{"formula": "copper", "sg": "Fm-3m", "case": "unsupported 1.14-nm-thick nanosheet with (110) faces, made, 9 layers of atoms, upper face decorated with ordered nitrogen adatoms at an areal density of 5.5 nm⁻²", "xc": "RPBE on rescaled r²SCAN geometries", "remark": "this method missed its lab check on elements' work functions", "work function Φ averaged over both faces [eV]": 4.47}
{"formula": "Mn substituting for Ru at the coincidence interface of RuAl(110) with Ta-terminated WC-type TaN(0001)", "case": "1 solute per 1.51 nm², 6:10 surface unit cell match, twist angle 24.7°, TaN strain 1.6% and -0.5%", "xc": "DFT-PBEsol", "remark": "not checked against measurements; an idealized interface, with no sites tried inside the TaN", "segregation energy at the most stable site, relative to a substitutional site in bulk RuAl (negative = favorable segregation) [eV]": 0.07}
{"formula": "(101) face of alpha-cristobalite SiO2 carrying 4.9 hydroxyls per square nanometre as single silanols", "case": "Si atom (in a molecule with no bond to the surface; bonded to H, 2 O and C) of intact adsorbed SiHMe(OEt)2, surface concentration Γ = 0.61 nm⁻²", "xc": "HSE06 ΔSCF on r²SCAN+rVV10 geometries", "remark": "its lab check passed, but had no case like this", "E_B(Si 2p3/2) (adsorbate-free surface E_vac = 0, calibrated to one experimental line) [eV]": 107.60, "silicon 2p3/2 core-electron binding energy shift (ΔCEBE) from the same level in the substrate [eV]": -1.09}
{"formula": "uncovered (110) face of tungsten", "case": "W atom (in Cl4W; bonded to 4 Cl, and to 4 W of the surface) of reacted WCl6 (split into Cl4W (on W) and 2 × Cl (on W)), surface concentration Γ = 0.88 nm⁻²", "xc": "RPBE ΔSCF on r²SCAN+rVV10 geometries", "remark": "its lab check passed, but had no case like this; other products may be lower; less sure for a transition metal in a compound", "W 4f7/2 core-level binding energy relative to E_F (calibrated against one experimental peak) [eV]": 31.65, "tungsten 4f7/2 core-electron binding energy shift (ΔCEBE) from the same level in the substrate [eV]": 0.26}
{"formula": "bare (010)-oriented β-Ga2O3 surface", "case": "surface Ga atom (bonded to 3 O, and to O of the adsorbate; 0.1 Å above the adsorbate-free surface's top heavy atom) beside intact adsorbed hexafluoroacetylacetone (enol), surface concentration Γ = 0.73 nm⁻²", "xc": "PBEsol ΔSCF on r²SCAN+rVV10 geometries", "remark": "its lab check passed, but had no case like this; the surface is metastable, as it has a lower form; its calibration, in a metal, may not carry over; at best metastable, as a reacted form is lower; a bond of the surface opens", "E_B(Ga 2p3/2) (adsorbate-free surface E_vac = 0, calibrated to one experimental line) [eV]": 1123.38}
{"formula": "amorphous InGaZnO4 slab bearing 6.9 OH per square nanometer of surface", "case": "band of the rock of CH2 bonded to C and N (mixed with the rock of CH3 bonded to C; the lower in wavenumber of 2 such; 2 modes per cell) at the reacting site before the step O-H* + O-SiH2(NEt2)* → (O)2SiH2* + HNEt2 (earlier: SiH2(NEt2)2 binds at O-H and loses NEt2 as HNEt2), A_cell = 1.2 nm²", "xc": "DFT-PBEsol", "remark": "not checked against measurements; one small patch, and a learned potential made the glass", "IR intensity per cell with the field normal to the surface [km/mol]": 4.1}
{"formula": "α-quartz GeO2", "sg": "P3121", "case": "Pd on Ge's site", "xc": "r²SCAN with HSE06 band edges", "remark": "a charge may not be stable; a further charge may be stable; the carriers may be the host's own", "highest stable defect charge state [e]": 4}
{"formula": "tantalum", "sg": "Im-3m", "case": "Ta-site Al impurity at the edge dislocation (b = 1/2⟨111⟩), slip vector 1/2⟨111⟩ on (110), line sense along ⟨112⟩, one defect per 8.0 Å of dislocation length", "xc": "DFT-PBEsol", "remark": "the same calculation in r2SCAN missed its lab check", "dislocation binding energy E_b (E_b > 0 means attraction) [eV]": 0.48}
{"formula": "interstitial Rh in amorphous GeSe2", "case": "charge q = +1, E_F − E_VBM = E_g/2, mean of the per-cell minimum-energy sites", "xc": "DFT-r2SCAN", "remark": "not checked against measurements; a learned potential made the glass; the guest binds to a flaw of the glass in some cells", "heat of solution relative to bulk Rh [eV]": -0.72, "E_sol vs. isolated Rh atom [eV]": -6.12}
{"formula": "interstitial Be in amorphous Ta75Si25", "case": "starting positions at the largest voids, after relaxation, mean over sites", "xc": "RPBE on r²SCAN geometries", "remark": "not checked against measurements; a learned potential made the glass", "heat of solution relative to bulk Be [eV]": 0.12}
{"formula": "aqueous Zr-O scission with OH⁻ as the etching species (Zr(OH)3-OZr(OH)3 cluster for ZrO2)", "case": "2 more waters included explicitly, 1 mol dm⁻³ etchant, proceeds by hydrolysis", "xc": "ωB97M-V/SMD//B3LYP-D4", "remark": "this method missed its lab check; the metal has fewer neighbors than in many solids, so may react far more easily than its film; the metal may hold too few waters; ωB97M-V's barriers on metals are below measured ones; forms with a further bridge, which can be much lower, were left out", "ΔE‡_elec(gas) contribution to ΔG‡ (25 °C) [kJ mol⁻¹]": 49.8, "implicit solvation term in ΔG‡ (25 °C) [kJ mol⁻¹]": -8.8, "zero-point component ΔE_ZPE of the Gibbs activation energy at 25 °C [kJ mol⁻¹]": 2.8, "ΔH_therm contribution to ΔG‡(25 °C) [kJ mol⁻¹]": -4.0, "contribution of the entropy of activation to ΔG‡ at 25 °C (−TΔS‡) [kJ mol⁻¹]": 7.8}
{"formula": "bare InP(110) following iodine adsorption, 12.2 × 10¹⁴ cm⁻² I added", "case": "A = 1.47 nm² per surface cell", "xc": "r²SCAN+rVV10", "remark": "a lower structure may exist; a rebuilt layer, which a real surface needn't reach; from a provisional projection", "average ICOHP of uncleaved phosphorus–indium back bonds before the surface is modified (raised surface P with 1 added I attached) [eV]": -5.07, "mean ICOHP of unbroken P–In backbonds after surface modification (lifted surface P bound to 1 added I) [eV]": -4.32}